Calculated properties

According to r2SCAN with HSE06 band edges, the point defect Mg_{Al} in olivine-type magnesium thioaluminate (4a position with (x, y, z) = (0, 0, 0)) (remark: further charges may be stable) has an unpaired electron count at charge 0 of 1 and an unpaired electron count at charge -1 of 0.00.